compound	space group	system	method	remark	result
isolated neutral Ru–Sb atom pair	-	lowest-energy state found, zero impact parameter, as a function of c.m. collision energy	scalar-relativistic Hartree-Fock	not checked against measurements	closest-approach distance at 3 eV 2.055 Å; closest-approach distance at 10 eV 1.795 Å; closest-approach distance at 30 eV 1.533 Å; closest-approach distance at 100 eV 1.233 Å; closest-approach distance at 300 eV 0.966 Å; closest-approach distance at 1000 eV 0.711 Å
hexagonal Ti2AlN	P6_3/mmc	Mo diffusion via vacancies, substitutional on the Al site, paired with V_Al	optB86b-vdW on r²SCAN geometries	the same calculation in r2SCAN missed its lab check; diffusion in real samples may be far faster	equilibrium-vacancy diffusion activation energy with μ_Al set to bulk Al 3.98 eV
amorphous InGaZnO4 (cooled at 3 K/ps)	-	Ga atom (bonded to 4 O; 3.76 Å from the defect) at an O vacancy (charge 0; the missing O was bonded to 1 In, 1 Ga and 2 Zn; nearest metals Ga at 1.7 Å, Zn at 1.7 Å, In at 2.6 Å, Zn at 2.8 Å and Ga at 3.7 Å)	LAK on r²SCAN geometries	such values missed their lab check; a learned potential made the glass	⁷¹Ga NMR quadrupolar coupling parameter C_Q 28.2 MHz
bare, unpassivated NiSi(010) (space group No. 62, Pnma setting, b shortest)	-	surface Ni atom (bonded to 4 Si, and to As of the adsorbate; 0.2 Å above the adsorbate-free surface's top heavy atom) beside intact adsorbed AsH3, surface coverage 0.89 nm⁻²	PBEsol ΔSCF on r²SCAN+rVV10 geometries	its lab check passed, but had no case like this; the thin slab distorts; the surface is metastable, as it has a lower form; its calibration, in a metal, may not carry over; at best metastable, as a reacted form is lower	Ni 2p3/2 BE (vs. E_F, one-point calibration to experiment) 853.14 eV
N solute atom in the Σ7 (321)/[-111] symmetric tilt GB in face-centred cubic Rh	-	Γ = 1/0.81 atoms/nm²	DFT (PBEsol)	only its sign in r2SCAN was checked against measurements	effect of solute on work of separation, per solute atom, Rice-Wang (positive = cohesion-enhancing, negative = embrittling), ground-state solute site on either fracture surface -1.48 eV
zinc-blende AlP	F-43m	Zr on Al's site	HSE06 hybrid DFT	this method missed its lab check on levels	no-phonon line energy for hole trapping by the defect in charge state 0 1.83 eV; Franck–Condon relaxation energy on hole trapping by the 0 charge state 0.14 eV; mean phonon energy E_ph for capture of a hole by the 0 charge state 49 meV; lower-bound Huang-Rhys factor for capture of a hole by the defect with charge 0 2.9; classical nonradiative hole-trapping barrier (defect charge 0 before capture) 4.92 eV; peak emission energy E_em for hole capture at charge 0 (if radiative) 1.69 eV
pristine (0001) facet of α-phase Al2O3	-	O atom (bonded to C and Al, and to Al of the surface) of intact adsorbed AlMe2(OiPr), surface coverage 0.73 nm⁻²	PBEsol ΔSCF on r²SCAN+rVV10 geometries	not checked against measurements; at best metastable, as a reacted form is lower	chemical shift ΔE_b of the O 1s photoelectron line, taking O attached to C and Al in gas-phase AlMe₂(OiPr) as zero 0.60 eV
amorphous 3:1:1 indium-gallium-zinc oxide	-	O atom (neighbours Ga at 1.89 Å (which has 5 O), In at 2.03 Å (4 O), In at 2.17 Å (5 O); 2.61 Å from the defect) at an O vacancy (charge +2; the missing O was bonded to 4 In; nearest metals In at 2.4 Å, Ga at 2.4 Å, In at 2.6 Å, In at 2.7 Å and In at 2.7 Å)	r2SCAN meta-GGA	not checked against measurements; a learned potential made the glass; the structure isn't a minimum in HSE06; without the cell's charged background, about 0.2 eV higher per unit of positive charge; with the core hole its sign may differ	O 1s binding energy shift in the initial-state approximation, relative to the O mean in the pristine film 0.81 eV; initial-state O 1s core-level binding energy shift relative to the same atom in the defect-free structure 0.84 eV
acetylacetone (enol) adsorbed on a free monolayer of MoS2, with one top S in 16 missing	-	coverage 0.72 × 10¹⁴ cm⁻², molecular state	RPBE-D3//r²SCAN+rVV10	not checked against measurements	adsorption energy, negative when adsorption is favourable -0.56 eV
monoclinic (P21/c) ZrO2 with Al on 12.5% of the cation sites, Ti on 6.25% of the cation sites and compensating vacancies on 3.12% of the O sites	-	stress-free, one quasi-random Zr26Al4Ti2O62 cell	r2SCAN meta-GGA	not checked against measurements	average high-frequency dielectric constant ε_∞ 4.65
hexagonal CdS	P6_3mc	glide on (0001) with slip vector 1/3[2-1-10], on the shuffle plane	HSE06 on r²SCAN geometries	not checked against measurements	γ_us (normal relaxation only) 610 mJ/m²
tausonite (SrTiO3)	-	Ga_Ti	HSE06 hybrid DFT	this charge state isn't settled	d_NN(Ga–O) at q = +1 1.84 Å; magnitude of the Ga displacement from its lattice site for defect charge +1 0.28 Å; d_NN(Ga–O) at q = -1 1.98 Å; magnitude of the Ga displacement from its lattice site for defect charge -1 0.00 Å
isolated neutral Cl–Cs atom pair	-	lowest-lying state found, measured from the free-atom dissociation limit	scalar-relativistic r²SCAN	not checked against measurements	interaction potential at an internuclear distance of 0.6 Å 965.3 eV; interaction potential at an internuclear distance of 0.7 Å 584.8 eV; interaction potential at an internuclear distance of 0.8 Å 379.4 eV; interaction potential at an internuclear distance of 0.9 Å 257.1 eV; interaction potential at an internuclear distance of 1 Å 177.7 eV; interaction potential at an internuclear distance of 1.1 Å 123.6 eV
4H-SiC	-	nearest-neighbor Si_C–V_C pair, 4H structure, net charge 0, on one carbon site having 4 silicon atoms 1.89 Å away and another having 4 between 1.88 and 1.90 Å away	r2SCAN meta-GGA	such values missed their lab check; the frozen core may make Si's shifts 10 to 20% too large	initial-state Si 2p core-level binding-energy shift relative to the perfect crystal (single atom 1.4 Å from the defect center, lower value of the 2 inequivalent sites at that distance) -2.34 eV; initial-state Si 2p core-level binding energy shift relative to the pristine crystal for an atom 1.4 Å from the defect center (higher value of 2 inequivalent site types at that distance) -0.52 eV; ΔE_B(Si 2p) relative to the perfect crystal (initial state, mean of 2 atoms 2.3 Å from the defect centre) 0.22 eV; ΔE_B(Si 2p) relative to the perfect crystal (initial state, mean of 2 atoms 2.7 Å from the defect centre) -0.54 eV; initial-state Si 2p core-level shift ΔE_B with respect to the perfect crystal for the atom at 3.1 Å from the defect centre 0.16 eV; initial-state Si 2p core-level shift ΔE_B with respect to the perfect crystal for the atom at 3.5 Å from the defect centre -0.38 eV
hydrogen-free silicon oxycarbide glass with 9 atomic percent carbon (simulated as Si42C10O64)	-	one Cl2 molecule, static structure, most stable location in one simulation box, center-to-nearest-atom distance in undisturbed glass: 3.28 Å, shortest contact: Cl···O 2.73 Å	r²SCAN+rVV10	the glass is a bond-switching model; for the intact gas, which may also react with the glass	atoms-in-molecules (AIM) net molecular charge -0.02 e; intramolecular bond distance 1.989 Å; maximum host-atom displacement 0.02 Å; energy cost of deforming the glass 0.01 eV
H/Si(001)-(2×1) (fully covered apart from the reacting sites)	-	band of the Si-Cl stretch of Cl bonded to Si (mixed with the antisymmetric Si-C stretch of C bonded to four Si; skeletal bend at C bonded to four Si; the higher in wavenumber of 2 such; one mode per cell) at the reacting site after the step SiH2Cl2(g) → SiH2Cl* + Cl* (at the two atoms of one dimer (bare Si and bare C)), in-plane cell area of 2.4 nm²	DFT (PBEsol)	the product may have lower forms	mean bond distance of the stretching bonds 2.061 Å